| Crystal | Space group | Case | Theory | Valence band maximum below the vacuum level [eV] |
|---|---|---|---|---|
| cesium tribromide (010) | Pnma | slab thickness = 6.5 Å | r2SCAN | 6.4 |
| InGaTe2 (101) | I4/mcm | slab thickness = 5.2 Å | LDA | 4.7 |
| BaPdS2 | - | (110) film, roughly 11 Å in thickness, outermost Ba sites occupied by Pb | TASK | 4.7 |
| SnGeSe2 | - | sheet | PBEsol | 4.3 |